Computed values

- MoTe2 on HfNCl: r2SCAN+rVV10 with HSE06 band edges (remark: this method failed a lab check: barrier for holes) band offset VBM(HfNCl) − VBM(MoTe$_2$) -2.45 eV
- vertical InOCl/GaS heterostructure of monolayers: r2SCAN+rVV10 with HSE06 band edges (remark: this method failed a lab check: barrier for holes) band offset VBM(GaS) − VBM(InOCl) 1.91 eV
- vertical PtS$_2$/PtTe$_2$ heterostructure of monolayers: r2SCAN+rVV10 with HSE06 band edges (remark: this method failed a lab check: barrier for holes) band offset VBM(PtTe$_2$) − VBM(PtS$_2$) 2.16 eV
- vertical WTeS/W$_{0.25}$Mo$_{0.75}$Te$_2$ heterostructure of monolayers: r2SCAN+rVV10 with HSE06 band edges (remark: this method failed a lab check: barrier for holes) band offset VBM(Mo$_{0.75}$W$_{0.25}$Te$_2$) − VBM(WTeS) 0.946 eV